- Mg2YAg (Cmcm), neutral O interstitial, 32-atom cell: GGA-PBEsol density of electronic states g(E) within roughly 0.4 eV on either side of the Fermi level 0.595 states/eV per atom
- V2WSi2 (P4/mbm), (100) surface, 16.1 Å film: LDA (remark: doubtful: it includes the strain energy of another functional's geometry) surface energy 2.83 J m⁻²
- MgRhZn(001) slab (I4/mmm, no. 139), 6.8 Å thick film: HSE06 electron work function 3.91 eV
- Zr3RuRh2 (P-3m1, no. 164): PET-OMAD-S (machine-learned potential) (remark: without LO-TO splitting) highest phonon wavenumber at q = 0 (without LO–TO splitting) 195 cm-1